Computed values

AuNCO (space group Pm), at the lattice parameters of AgNCO by GW (G0W0@HSE06) => theoretical bandgap energy 1.42 eV
C4H8N10O8 (space group P-1), (010) in-plane biaxial strain of +1.6%, no out-of-plane cell relaxation by DFT (LDA) (remark: doubtful) => conduction-band effective mass 5.01 m0
Ga3AlNSb3 (space group R3m) by MVS => average DOS within approximately ±0.2 eV of the Fermi level 0.098 states/eV per atom
Ni3Co (space group P63/mmc), -2.4% biaxial strain in the (0001) plane by DFT-HSE06 => theoretical bandgap energy 0.00 eV
NbWRuCo5 (space group Pmm2) by WC (remark: doubtful: the average over energy may be far from the value at the Fermi level itself, and can even change the other way) => average DOS within approximately ±0.2 eV of the Fermi level 0.891 states/eV per atom
LaCoGe6 (space group P4/mmm) by DFT-PBEsol => lowest q = 0 optical phonon frequency ν_opt (minus sign if imaginary) -38.25 cm-1
Ir2Rh4Al3Sn3 (space group Pmmm) by DFT-r2SCAN => atomic volume 15.2 Å^3/atom
Ir3CuAl4 (space group I4/mmm), ordered I4/mmm structure with 50% unlike-atom pairs by WC => average DOS within approximately ±0.4 eV of the Fermi level 0.260 states/eV per atom